Zn in place of one Ti atom in the top plane of the Si/Ti-terminated C54-TiSi2(131) surface, axes a < b < c by BEEF-vdW on rescaled rev-vdW-DF2 geometries (remark: the same calculation in rev-vdW-DF2 missed its lab check on pure metals) => Zn-for-Ti substitution energy vs. solid zinc and titanium 1.07 eV, segregation energy relative to the equivalent site 4.6 Å below the surface (negative if this site is favored) -2.08 eV
In_Si in the outermost plane of the mixed Mo/Si-terminated tetragonal MoSi2(110) surface, In displaced from the lattice site after relaxation by RPBE on rescaled rev-vdW-DF2 geometries (remark: the same calculation in rev-vdW-DF2 missed its lab check on pure metals) => substitutional impurity formation energy (μ_In set by gaseous InH3 minus 3/2 H2, μ_Si by bulk solid Si) -1.24 eV, segregation energy relative to the equivalent site 4.5 Å below the surface (negative if this site is favored) -2.01 eV
one Mg atom filling a single Ni vacancy 1.4 Å beneath the Al-terminated (100) facet of NiAl by RPBE on rescaled rev-vdW-DF2 geometries (remark: the same calculation in rev-vdW-DF2 missed its lab check on pure metals; the clean slab may be magnetic) => Mg_Ni defect formation energy (μ_Mg from solid Mg, μ_Ni from ferromagnetic bulk Ni) 1.83 eV
Ta-doped Ru(10-11) (one substitutional dopant, site 2.3 Å below the surface) by rev-vdW-DF2 (remark: this method missed its lab check on pure metals) => Ta-for-Ru substitution energy vs. solid tantalum and ruthenium -1.02 eV, segregation energy relative to the equivalent site 4.4 Å below the surface (negative if this site is favored) -0.27 eV
Ir in place of one Si atom 2.6 Å below the Si/Ti-terminated Ti5Si3(0001) surface by RPBE on rescaled rev-vdW-DF2 geometries (remark: the same calculation in rev-vdW-DF2 missed its lab check on pure metals; not fully relaxed) => Ir-for-Si substitution energy vs. solid iridium and silicon 0.31 eV
Pt in place of one Si atom 0.7 Å below the Si/Ti-terminated TiSi(210) surface, axes b < c < a by BEEF-vdW on rescaled rev-vdW-DF2 geometries (remark: the same calculation in rev-vdW-DF2 missed its lab check on pure metals) => Pt-for-Si substitution energy vs. solid platinum and silicon 0.27 eV, segregation energy relative to the equivalent site 5.0 Å below the surface (negative if this site is favored) -0.38 eV